- TaRh, (001)-oriented film, t_film ≈ 11 Å, surface ∥ parent {0001}_hex: DFT (PBEsol) work function 4.6 eV
- Rb2Mn3Se4 [#72], neutral V_Se, 36-atom supercell: r²SCAN0 (remark: not the ground state) calculated widest gap near the Fermi level 2.645 eV, calculated gap between filled and empty levels 2.645 eV, net spin moment of the cell 60 μB, largest spin moment on one atom 4.581 μB
- ordered Sn0.5Ge0.5(001) slab [#4], H-passivated thin film, t = 15.1 Å: SOGGA calculated band gap 0.5 eV
- BeZnTe2 [Pmc21]: HSE06 hybrid DFT calculated smallest direct gap 2.704 eV
- FeBi2SnO6 [P21/c], (010) surface, 9.0 Å film: HSE06 hybrid DFT mean distance to the nearest neighbour 2.041 Å, distance between the film's outermost nuclei 8.080 Å, shortest distance between two atoms 1.943 Å
- lithium orthoniobate(100) slab [#139], t_film = 4.1 Å: r2SCAN meta-GGA ionization energy 6.1 eV
- Y3Pd2Al7 [#166], In_Pd, 1 of 8 replaced: r²SCAN+SOC density of states within about 0.4 eV of the Fermi level 0.423 states/eV per atom
- Cs2PSe5 [#2], Te_P, 1 of 4 replaced: DFT (PBEsol) net spin moment of the cell 0.999 μB, largest spin moment on one atom 0.192 μB
- Sr3Ti2SnO9 [#164], neutral V_Sr (site 2 of 2), 30-atom supercell: HISS (remark: doubtful: the run may have ended in a false, metastable or unconverged electronic or spin state) calculated widest gap near the Fermi level 3.583 eV, calculated gap between filled and empty levels 0.000 eV, net spin moment of the cell 2 μB, largest spin moment on one atom 0.426 μB
- Pt2Ni(001) slab [#139], t_film = 5.5 Å: DFT (PBEsol) (remark: doubtful) magnetocrystalline anisotropy (positive for an easy axis) -0.888 meV/atom, magnetocrystalline anisotropy per area of the film (positive for an easy axis) -5.775 mJ/m²
- PuOs2Si2(100) slab [#139], t_film = 4.1 Å: PBEsol+SOC work function 4.4 eV
- LaRu2Ga2 [#139], Pt_Ru, 1 of 10 replaced: BEEF-vdW density of states within about 0.4 eV of the Fermi level 0.681 states/eV per atom